Relaxed structures from a DFT study of these cases:
- an O vacancy with added 2 H near the interface of orthorhombic Hf0.5Zr0.5O2(100) on amorphous SiO2
- an O vacancy near the interface of orthorhombic Hf0.5Zr0.5O2(100) on amorphous SiO2

They can include metastable forms and reference structures, such as a clean host or a free molecule. Learned potentials proposed many of the starting structures, and made any amorphous part.

A periodic cell (H2Hf25O173Si37Zr25, charge -2), relaxed in r2SCAN:
262
Lattice="11.3069 0 0 0.0483 11.343 0 0 0 25.8547" pbc="T T T"
O 9.701 7.981 0.008
O 11.207 10.236 0.031
O 2.888 5.993 0.136
O 6.736 1.054 0.153
O 4.949 7.642 0.233
O 7.272 8.838 0.236
O 9.318 1.867 0.261
O 0.371 6.782 0.29
O 4.896 4.123 0.373
O 2.457 10.912 0.367
Zr 9.121 4.12 0.936
Zr 2.408 1.829 0.962
Hf 1.113 4.989 0.992
Hf 3.565 9.312 1.118
Zr 11.317 8.583 1.214
Zr 4.646 5.83 1.308
Zr 6.839 10.682 1.291
Hf 10.468 0.594 1.434
Hf 5.904 2.779 1.352
Hf 8.233 7.398 1.397
O 8.805 10.737 1.72
O 4.251 1.593 1.752
O 10.918 3.678 1.81
O 6.602 6.197 1.85
O 1.888 8.417 1.875
O 0.942 1.071 2.442
O 7.688 3.309 2.402
O 2.007 3.393 2.423
O 5.318 10.061 2.407
O 3.154 5.57 2.617
O 8.91 5.603 2.555
O 9.909 7.919 2.553
O 6.477 1.014 2.729
O 4.185 7.877 2.684
O 11.039 10.225 2.683
O 0.682 6.12 2.91
O 7.484 8.683 2.941
O 5.274 4.053 2.975
O 3.017 10.691 2.987
O 9.788 1.613 3.084
Zr 4.603 0.501 3.627
Zr 0.24 2.843 3.627
Zr 7.094 5.111 3.641
Zr 2.457 7.31 3.681
Zr 9.271 9.689 3.738
Hf 7.951 1.81 4.017
Hf 3.39 4.066 4.002
Hf 10.304 6.305 4.026
Hf 5.655 8.575 4.006
Hf 1.27 10.87 3.985
O 3.438 1.952 4.388
O 10.315 4.239 4.495
O 5.894 6.505 4.502
O 1.259 8.787 4.48
O 8.103 11.115 4.505
O 0.507 1.267 5.01
O 7.311 3.551 5.029
O 9.6 8.095 5.037
O 5.069 10.342 5.019
O 2.741 5.795 5.103
O 1.648 3.543 5.213
O 8.466 5.853 5.21
O 6.185 1.316 5.308
O 3.992 8.056 5.294
O 10.727 10.381 5.265
O 7.012 8.864 5.639
O 9.181 2.022 5.735
O 4.554 4.129 5.7
O 0.196 6.52 5.7
O 2.478 11.054 5.698
Zr 2.32 1.788 6.279
Zr 9.085 4.106 6.306
Zr 4.744 6.209 6.349
Zr 0.072 8.628 6.276
Zr 6.852 10.926 6.303
Hf 10.369 0.643 6.609
Hf 8.093 7.485 6.635
Hf 3.658 9.641 6.621
Hf 5.876 2.918 6.676
Hf 1.374 5.128 6.658
H 6.393 5.057 6.763
O 4.147 1.662 7.114
O 1.913 8.548 7.118
O 8.705 10.848 7.149
O 10.93 3.975 7.151
O 0.835 1.123 7.583
O 5.404 10.227 7.623
O 3.101 5.618 7.712
O 9.898 7.97 7.653
O 7.708 3.365 7.768
O 8.713 5.726 7.803
O 11.059 10.224 7.825
O 1.984 3.365 7.931
O 6.561 1.13 7.959
H 5.251 5.945 8.047
O 4.222 8.009 7.953
O 0.721 6.264 8.332
O 7.547 8.663 8.331
O 9.785 1.72 8.432
O 3.069 10.828 8.373
O 5.205 3.649 8.52
Zr 6.779 5.256 8.695
Zr 4.755 0.676 8.936
Zr 0.153 2.892 8.947
Zr 2.478 7.416 8.886
Zr 9.245 9.79 8.89
Hf 1.236 10.846 9.142
Hf 10.161 6.441 9.179
Hf 5.72 8.688 9.283
Hf 7.92 1.984 9.37
Hf 3.393 4.039 9.362
O 1.222 8.796 9.661
O 10.299 4.379 9.798
O 5.801 6.709 9.86
O 3.498 1.95 10
O 8.31 11.31 10
O 0.65 1.232 10.107
O 9.601 8.203 10.241
O 5.192 10.489 10.212
O 2.738 5.854 10.285
O 8.456 6.027 10.435
O 10.732 10.419 10.372
O 7.281 3.75 10.468
O 6.19 1.487 10.623
O 1.599 3.577 10.628
O 3.885 8.241 10.633
O 11.326 6.589 10.996
O 7.027 8.991 10.99
O 9.187 2.249 11.122
O 4.633 4.323 11.066
O 2.27 10.849 11.152
Zr 0.129 8.701 11.44
Zr 2.176 1.568 11.524
Zr 9.014 4.339 11.484
Zr 4.492 6.437 11.482
Hf 9.97 0.45 11.659
Zr 6.742 10.991 11.668
Hf 1.232 5.309 11.848
Hf 8.226 7.58 11.843
Hf 5.927 3.101 12.085
O 6.404 6.345 12.26
Hf 3.349 9.51 12.321
O 1.795 8.266 12.35
O 10.868 4.036 12.499
O 0.252 1.516 12.616
O 8.457 11.171 12.622
O 2.988 5.854 12.859
O 9.887 8.22 12.891
O 3.452 1.041 13.008
O 8.805 5.842 13.037
O 10.968 10.378 12.956
O 6.076 1.314 13.13
O 5.152 10.428 13.086
O 1.895 3.311 13.268
O 7.464 3.83 13.275
O 4.636 7.752 13.26
Si 0.276 2.918 13.393
O 4.547 3.477 13.597
Si 6.128 7.248 13.642
O 7.303 8.305 13.579
Si 4.792 0.547 13.776
O 0.771 5.884 13.789
Si 10.326 9.324 14.014
Si 7.836 5.176 14.173
O 2.713 9.889 14.215
Si 2.249 6.156 14.336
Si 3.165 3.552 14.376
O 6.535 6.052 14.714
O 11.056 2.741 14.867
O 0.281 8.779 14.857
O 9.19 9.64 15.133
O 2.864 4.915 15.191
O 2.493 7.463 15.236
Si 1.861 8.96 15.197
O 4.773 0.702 15.415
O 2.864 2.392 15.484
O 8.735 4.979 15.513
O 0.364 0.322 15.967
Si 11.084 1.806 16.174
Si 4.105 1.86 16.36
O 9.52 7.38 16.469
O 9.53 1.619 16.586
O 5.07 3.173 16.555
Si 9.207 8.971 16.616
Si 9.428 5.788 16.735
O 1.77 9.577 16.727
O 10.834 5.054 17.087
Si 0.531 10.527 17.142
O 0.568 2.657 17.303
O 7.512 3.087 17.354
O 7.778 9.163 17.421
O 10.427 9.727 17.4
Si 6.047 3.591 17.767
O 3.674 1.425 17.875
Si 8.729 2.185 17.86
Si 11.115 3.829 18.121
O 8.647 5.582 18.126
O 6.101 5.166 18.173
O 0.764 0.041 18.497
O 8.136 0.931 18.674
O 9.766 3.107 18.712
Si 7.078 8.922 18.888
Si 7.349 5.819 19.017
O 5.573 2.748 19.065
O 5.464 9.061 19.179
Si 4.253 1.858 19.343
O 0.705 4.324 19.344
O 7.323 7.393 19.304
O 1.31 6.903 19.683
O 7.786 9.964 19.904
Si 8.456 0.06 19.99
O 0.599 9.384 20.017
Si 0.32 10.958 19.975
O 4.699 0.531 20.128
O 10.07 11.21 20.169
O 3.304 2.671 20.397
O 7.485 5.073 20.438
Si 1.189 5.441 20.374
O 3.104 8.73 20.438
Si 1.564 8.243 20.564
Si 4.712 8.798 20.617
O 2.656 5.11 20.93
O 1.01 0.438 21.133
O 7.955 0.898 21.249
O 5.096 4.363 21.223
Si 3.582 3.91 21.446
O 5.226 7.448 21.352
Si 4.691 0.17 21.714
Si 6.598 4.625 21.712
O 0.196 5.535 21.653
O 5.101 9.948 21.694
O 1.04 7.967 22.075
O 7.242 3.266 22.275
O 3.265 0.402 22.367
Si 7.236 1.669 22.438
O 5.733 1.087 22.539
Si 1.696 0.652 22.57
O 6.521 5.78 22.845
Si 0.458 6.637 22.827
Si 5.479 7.027 22.905
O 3.375 3.671 23.036
O 1.399 2.138 23.138
O 4.099 6.673 23.64
O 10.405 6.774 23.676
O 1.229 10.914 23.667
O 8.088 1.377 23.78
O 1.638 6.231 23.826
O 6.17 8.232 23.752
Si 2.503 2.849 24.145
Si 2.84 6.955 24.668
O 3.302 1.716 24.949
O 2.68 8.483 25.15
Si 7.932 1.889 25.287
Si 10.204 6.443 25.275
Si 5.875 8.678 25.267
Si 1.148 11.078 25.264
O 1.871 3.581 25.493
O 10.7 4.804 25.523
O 7.445 3.397 25.616
O 5.208 10.105 25.643
O 0.591 1.206 25.765
O 8.644 5.898 25.795

A periodic cell (H2Hf25O173Si37Zr25, charge -4), relaxed in r2SCAN:
262
Lattice="11.3069 0 0 0.0483 11.343 0 0 0 25.8547" pbc="T T T"
O 11.216 10.234 0.033
O 2.892 5.964 0.093
O 9.715 7.965 0.078
O 6.751 0.988 0.19
O 9.331 1.845 0.204
O 4.94 7.581 0.202
O 4.869 4.059 0.345
O 0.406 6.795 0.267
O 7.285 8.765 0.262
O 2.475 10.896 0.369
Zr 9.142 4.092 0.861
Zr 2.406 1.841 0.973
Hf 1.116 5.017 1.046
Hf 3.581 9.297 1.121
Zr 11.302 8.574 1.23
Zr 4.623 5.765 1.288
Zr 6.864 10.575 1.34
Hf 10.486 0.633 1.431
Hf 5.905 2.753 1.365
Hf 8.213 7.298 1.533
O 10.98 3.584 1.741
O 8.852 10.796 1.716
O 4.243 1.57 1.756
O 6.574 6.138 1.777
O 1.906 8.396 1.861
O 0.966 1.078 2.443
O 7.67 3.289 2.402
O 2.03 3.379 2.443
O 9.084 5.443 2.416
O 5.25 10.053 2.392
O 3.081 5.568 2.575
O 9.925 7.968 2.616
O 4.207 7.83 2.675
O 11.067 10.256 2.673
O 6.474 0.982 2.753
O 5.218 4.073 2.934
O 0.639 6.119 2.901
O 7.453 8.959 2.871
O 3.003 10.675 3.002
O 9.79 1.622 3.098
Zr 4.602 0.477 3.62
Zr 0.211 2.873 3.621
Zr 7.152 5.212 3.593
Zr 2.45 7.314 3.659
Zr 9.276 9.768 3.694
Hf 7.928 1.851 4.017
Hf 3.394 4.058 3.975
Hf 10.172 6.343 3.986
Hf 5.686 8.511 4.011
Hf 1.271 10.895 3.98
O 3.43 1.942 4.387
O 10.31 4.238 4.512
O 1.246 8.799 4.468
O 5.82 6.477 4.567
O 8.134 11.155 4.556
O 0.512 1.287 5.014
O 5.097 10.334 5.02
O 7.32 3.574 5.062
O 2.756 5.795 5.093
O 9.549 8.173 5.082
O 1.639 3.557 5.216
O 6.186 1.325 5.305
O 8.511 5.848 5.287
O 3.951 8.089 5.267
O 10.747 10.406 5.261
O 4.508 4.085 5.732
O 0.167 6.56 5.675
O 6.988 8.838 5.664
O 2.479 11.055 5.711
O 9.183 2.029 5.752
Zr 0.085 8.646 6.239
Zr 2.324 1.804 6.256
Zr 9.034 4.102 6.316
Zr 4.676 6.134 6.337
Zr 6.851 10.938 6.285
Hf 10.369 0.649 6.592
Hf 1.303 5.146 6.605
Hf 8.182 7.5 6.588
Hf 3.675 9.645 6.599
Hf 5.886 2.941 6.674
O 4.141 1.624 7.106
O 1.917 8.562 7.117
O 10.911 3.997 7.177
H 6.466 6.67 7.195
O 8.71 10.838 7.157
O 0.831 1.13 7.582
O 5.402 10.238 7.636
O 3.01 5.625 7.683
O 9.908 7.984 7.659
O 7.723 3.357 7.813
O 11.063 10.226 7.825
O 1.986 3.354 7.931
O 8.649 5.771 7.851
O 6.589 1.109 7.965
O 4.241 8.005 7.957
H 5.078 5.667 8.096
O 0.688 6.29 8.33
O 7.543 8.665 8.345
O 3.074 10.831 8.397
O 9.793 1.714 8.457
O 5.204 3.499 8.579
Zr 6.716 5.178 8.706
Zr 2.463 7.429 8.844
Zr 4.756 0.72 8.91
Zr 0.154 2.903 8.93
Zr 9.24 9.798 8.879
Hf 1.235 10.867 9.122
Hf 10.14 6.448 9.181
Hf 3.393 4.056 9.324
Hf 5.712 8.749 9.291
Hf 7.925 1.988 9.368
O 1.236 8.813 9.668
O 10.302 4.389 9.815
O 5.823 6.766 9.836
O 3.494 1.962 10.026
O 8.321 11.314 10.031
O 0.66 1.249 10.112
O 5.2 10.536 10.229
O 2.761 5.884 10.267
O 9.604 8.218 10.25
O 10.737 10.434 10.371
O 7.284 3.775 10.464
O 8.494 6.041 10.499
O 6.205 1.511 10.642
O 1.614 3.607 10.622
O 3.896 8.284 10.647
O 4.657 4.359 11.046
O 0.043 6.616 10.993
O 7.027 9.018 11.022
O 9.178 2.264 11.146
O 2.266 10.863 11.17
Zr 4.518 6.47 11.444
Zr 0.142 8.72 11.424
Zr 2.178 1.58 11.516
Zr 9.026 4.353 11.499
Hf 9.961 0.463 11.653
Zr 6.749 11.017 11.674
Hf 1.255 5.331 11.822
Hf 8.232 7.598 11.849
Hf 5.93 3.119 12.059
O 6.418 6.36 12.261
Hf 3.352 9.533 12.314
O 1.796 8.298 12.377
O 10.882 4.066 12.504
O 0.246 1.537 12.621
O 8.463 11.191 12.648
O 3.004 5.881 12.84
O 9.899 8.233 12.896
O 3.444 1.058 13.027
O 10.974 10.4 12.961
O 6.072 1.339 13.141
O 8.813 5.857 13.074
O 5.154 10.445 13.101
O 1.902 3.331 13.265
O 7.461 3.839 13.278
O 4.643 7.764 13.263
Si 0.285 2.94 13.384
O 4.552 3.498 13.586
Si 6.13 7.254 13.643
O 7.312 8.303 13.612
Si 4.789 0.566 13.776
O 0.788 5.907 13.779
Si 10.335 9.342 14.007
Si 7.826 5.183 14.176
O 2.725 9.916 14.235
Si 2.266 6.186 14.312
Si 3.172 3.58 14.36
O 6.52 6.05 14.719
O 11.078 2.768 14.869
O 0.282 8.808 14.874
O 9.195 9.649 15.132
O 2.882 4.947 15.176
O 2.495 7.483 15.239
Si 1.868 8.982 15.198
O 4.771 0.723 15.422
O 2.868 2.43 15.485
O 8.712 4.975 15.533
O 0.366 0.335 15.967
Si 11.098 1.824 16.166
Si 4.104 1.884 16.353
O 9.521 7.379 16.476
O 9.541 1.643 16.577
O 5.081 3.187 16.56
Si 9.21 8.974 16.607
Si 9.425 5.787 16.736
O 1.769 9.593 16.739
O 10.834 5.055 17.084
Si 0.524 10.54 17.143
O 0.579 2.668 17.306
O 7.52 3.079 17.374
O 7.777 9.161 17.413
O 10.422 9.734 17.401
Si 6.055 3.589 17.777
O 3.661 1.452 17.869
Si 8.746 2.183 17.864
Si 11.123 3.836 18.124
O 8.661 5.578 18.138
O 6.112 5.165 18.181
O 0.731 0.071 18.496
O 8.174 0.914 18.668
O 9.78 3.106 18.719
Si 7.079 8.915 18.879
Si 7.361 5.814 19.026
O 5.577 2.74 19.068
O 5.465 9.04 19.166
Si 4.246 1.861 19.341
O 0.705 4.336 19.349
O 7.341 7.39 19.3
O 1.327 6.903 19.684
O 7.775 9.96 19.896
Si 8.461 0.047 19.996
O 0.649 9.396 19.974
Si 0.325 10.962 19.981
O 4.678 0.517 20.102
O 10.067 11.162 20.194
O 3.308 2.673 20.4
O 7.492 5.064 20.441
Si 1.188 5.447 20.39
O 3.125 8.708 20.454
Si 1.575 8.244 20.567
Si 4.732 8.781 20.62
O 2.652 5.101 20.939
O 0.995 0.447 21.141
O 7.947 0.895 21.24
O 5.1 4.36 21.215
O 5.268 7.441 21.345
Si 3.586 3.908 21.463
O 0.18 5.561 21.649
Si 4.681 0.161 21.693
Si 6.601 4.614 21.717
O 5.126 9.949 21.674
O 1.005 7.995 22.058
O 3.252 0.372 22.336
O 7.25 3.252 22.262
Si 7.225 1.656 22.441
O 5.71 1.102 22.499
Si 1.693 0.654 22.584
O 6.535 5.765 22.843
Si 0.446 6.661 22.837
Si 5.497 7.018 22.911
O 3.392 3.662 23.043
O 1.413 2.15 23.123
O 4.103 6.657 23.6
O 10.405 6.81 23.688
O 1.232 10.914 23.67
O 8.05 1.334 23.779
O 1.659 6.242 23.776
O 6.189 8.216 23.751
Si 2.512 2.846 24.166
Si 2.852 6.95 24.653
O 3.301 1.688 24.93
O 2.7 8.479 25.111
Si 7.906 1.835 25.303
Si 10.198 6.458 25.299
Si 5.901 8.623 25.289
Si 1.164 11.063 25.279
O 1.887 3.576 25.501
O 10.726 4.824 25.518
O 7.407 3.343 25.602
O 5.228 10.05 25.646
O 8.64 5.892 25.746
O 0.617 1.202 25.752

A periodic cell (H2Hf25O173Si37Zr25, charge -4), relaxed in r2SCAN:
262
Lattice="11.3069 0 0 0.0483 11.343 0 0 0 25.8547" pbc="T T T"
O 11.214 10.234 0.033
O 2.891 5.964 0.091
O 9.713 7.964 0.078
O 6.749 0.988 0.191
O 9.329 1.845 0.204
O 4.939 7.581 0.202
O 4.867 4.058 0.345
O 0.404 6.794 0.266
O 7.284 8.765 0.262
O 2.473 10.896 0.368
Zr 9.14 4.091 0.861
Zr 2.405 1.84 0.973
Hf 1.115 5.017 1.046
Hf 3.58 9.297 1.121
Zr 11.301 8.573 1.231
Zr 4.621 5.765 1.287
Zr 6.863 10.575 1.34
Hf 10.484 0.633 1.432
Hf 5.904 2.753 1.365
Hf 8.211 7.298 1.532
O 10.978 3.584 1.741
O 8.851 10.796 1.716
O 4.241 1.57 1.757
O 6.572 6.138 1.777
O 1.905 8.396 1.86
O 0.964 1.077 2.443
O 7.668 3.289 2.402
O 2.029 3.379 2.443
O 9.081 5.443 2.417
O 5.249 10.053 2.392
O 3.079 5.567 2.574
O 9.923 7.967 2.616
O 4.206 7.83 2.675
O 11.065 10.255 2.673
O 6.473 0.981 2.753
O 5.216 4.072 2.934
O 0.637 6.119 2.9
O 7.451 8.959 2.871
O 3.002 10.675 3.001
O 9.788 1.622 3.097
Zr 4.601 0.477 3.62
Zr 0.21 2.873 3.621
Zr 7.15 5.212 3.593
Zr 2.449 7.314 3.659
Zr 9.274 9.768 3.694
Hf 7.927 1.851 4.018
Hf 3.393 4.058 3.975
Hf 10.171 6.342 3.986
Hf 5.685 8.509 4.011
Hf 1.27 10.894 3.98
O 3.429 1.941 4.386
O 10.309 4.237 4.512
O 1.244 8.798 4.468
O 5.817 6.475 4.568
O 8.133 11.155 4.556
O 0.511 1.286 5.014
O 5.096 10.333 5.02
O 7.318 3.573 5.062
O 2.754 5.794 5.092
O 9.548 8.172 5.082
O 1.638 3.556 5.216
O 6.184 1.325 5.305
O 8.51 5.847 5.286
O 3.949 8.088 5.267
O 10.746 10.406 5.261
O 4.505 4.084 5.732
O 0.165 6.56 5.675
O 6.987 8.837 5.664
O 2.478 11.054 5.71
O 9.181 2.029 5.752
Zr 0.083 8.646 6.238
Zr 2.323 1.803 6.256
Zr 9.032 4.101 6.316
Zr 4.674 6.133 6.338
Zr 6.85 10.938 6.285
Hf 10.368 0.649 6.592
Hf 1.302 5.146 6.605
Hf 8.181 7.5 6.588
Hf 3.674 9.644 6.599
Hf 5.884 2.941 6.674
O 4.14 1.623 7.106
O 1.916 8.562 7.117
O 10.91 3.997 7.177
H 6.464 6.669 7.194
O 8.708 10.838 7.157
O 0.829 1.13 7.581
O 5.401 10.237 7.636
O 3.008 5.625 7.683
O 9.907 7.984 7.659
O 7.722 3.357 7.813
O 11.062 10.226 7.825
O 1.985 3.354 7.93
O 8.647 5.771 7.851
O 6.588 1.108 7.965
O 4.24 8.004 7.957
H 5.075 5.665 8.098
O 0.687 6.29 8.33
O 7.541 8.664 8.345
O 3.072 10.83 8.397
O 9.792 1.714 8.457
O 5.202 3.497 8.579
Zr 6.714 5.177 8.706
Zr 2.461 7.428 8.844
Zr 4.754 0.72 8.91
Zr 0.153 2.903 8.93
Zr 9.239 9.798 8.879
Hf 1.234 10.866 9.122
Hf 10.139 6.447 9.181
Hf 3.392 4.056 9.324
Hf 5.711 8.749 9.291
Hf 7.924 1.988 9.368
O 1.235 8.813 9.668
O 10.301 4.388 9.814
O 5.822 6.766 9.836
O 3.493 1.962 10.026
O 8.32 11.314 10.031
O 0.659 1.248 10.112
O 5.199 10.536 10.229
O 2.76 5.884 10.266
O 9.602 8.217 10.25
O 10.736 10.433 10.371
O 7.283 3.774 10.463
O 8.493 6.04 10.499
O 6.204 1.511 10.642
O 1.613 3.607 10.622
O 3.895 8.284 10.648
O 4.656 4.359 11.046
O 0.041 6.615 10.992
O 7.025 9.017 11.022
O 9.177 2.264 11.146
O 2.265 10.862 11.17
Zr 4.517 6.47 11.444
Zr 0.14 8.72 11.424
Zr 2.177 1.58 11.516
Zr 9.024 4.353 11.498
Hf 9.959 0.462 11.653
Zr 6.747 11.017 11.674
Hf 1.254 5.331 11.822
Hf 8.23 7.598 11.849
Hf 5.929 3.119 12.059
O 6.416 6.359 12.261
Hf 3.35 9.533 12.315
O 1.794 8.298 12.378
O 10.881 4.066 12.502
O 0.244 1.537 12.62
O 8.461 11.191 12.648
O 3.003 5.881 12.839
O 9.898 8.233 12.896
O 3.442 1.058 13.028
O 10.973 10.4 12.961
O 6.07 1.338 13.141
O 8.812 5.856 13.074
O 5.152 10.445 13.101
O 1.901 3.331 13.264
O 7.46 3.838 13.278
O 4.642 7.763 13.263
Si 0.284 2.94 13.383
O 4.551 3.498 13.586
Si 6.128 7.253 13.643
O 7.31 8.302 13.612
Si 4.788 0.566 13.776
O 0.786 5.906 13.779
Si 10.333 9.342 14.006
Si 7.825 5.181 14.176
O 2.723 9.916 14.235
Si 2.264 6.186 14.312
Si 3.171 3.58 14.36
O 6.52 6.049 14.719
O 11.076 2.768 14.868
O 0.28 8.808 14.874
O 9.192 9.648 15.131
O 2.881 4.947 15.176
O 2.492 7.483 15.24
Si 1.865 8.983 15.199
O 4.769 0.722 15.423
O 2.867 2.431 15.485
O 8.711 4.973 15.533
O 0.364 0.335 15.965
Si 11.097 1.825 16.165
Si 4.102 1.883 16.354
O 9.517 7.378 16.476
O 9.541 1.644 16.576
O 5.081 3.185 16.561
Si 9.207 8.973 16.606
Si 9.423 5.786 16.736
O 1.766 9.594 16.74
O 10.833 5.056 17.085
Si 0.52 10.541 17.142
O 0.579 2.669 17.303
O 7.519 3.075 17.379
O 7.774 9.16 17.412
O 10.418 9.734 17.4
Si 6.054 3.585 17.78
O 3.658 1.451 17.869
Si 8.748 2.181 17.865
Si 11.124 3.836 18.123
O 8.659 5.575 18.138
O 6.111 5.161 18.183
O 0.721 0.075 18.495
O 8.183 0.91 18.67
O 9.782 3.105 18.719
Si 7.077 8.913 18.878
Si 7.36 5.812 19.027
O 5.575 2.735 19.07
O 5.463 9.037 19.166
Si 4.243 1.858 19.342
O 0.707 4.335 19.348
O 7.341 7.388 19.298
O 1.328 6.901 19.683
O 7.773 9.958 19.895
Si 8.462 0.042 19.999
O 0.658 9.397 19.967
Si 0.324 10.96 19.981
O 4.671 0.512 20.101
O 10.066 11.15 20.205
O 3.307 2.671 20.402
O 7.492 5.065 20.443
Si 1.188 5.446 20.39
O 3.126 8.703 20.459
Si 1.576 8.242 20.566
Si 4.734 8.778 20.622
O 2.652 5.1 20.941
O 0.996 0.447 21.139
O 7.945 0.892 21.24
O 5.1 4.358 21.215
O 5.272 7.439 21.346
Si 3.586 3.907 21.464
O 0.179 5.56 21.648
Si 4.679 0.159 21.692
Si 6.601 4.612 21.718
O 5.129 9.947 21.674
O 0.999 7.996 22.055
O 3.251 0.365 22.339
O 7.25 3.25 22.261
Si 7.223 1.655 22.44
O 5.708 1.103 22.496
Si 1.693 0.653 22.583
O 6.534 5.762 22.846
Si 0.443 6.662 22.836
Si 5.498 7.016 22.912
O 3.393 3.662 23.044
O 1.415 2.149 23.122
O 4.102 6.658 23.599
O 10.403 6.809 23.687
O 1.228 10.914 23.67
O 8.047 1.332 23.779
O 1.657 6.245 23.773
O 6.189 8.214 23.752
Si 2.512 2.845 24.166
Si 2.85 6.95 24.652
O 3.3 1.688 24.931
O 2.699 8.48 25.111
Si 7.904 1.835 25.303
Si 10.196 6.457 25.298
Si 5.9 8.623 25.29
Si 1.161 11.063 25.278
O 1.886 3.576 25.501
O 10.724 4.823 25.518
O 7.405 3.343 25.602
O 5.226 10.05 25.646
O 8.638 5.892 25.747
O 0.616 1.201 25.752
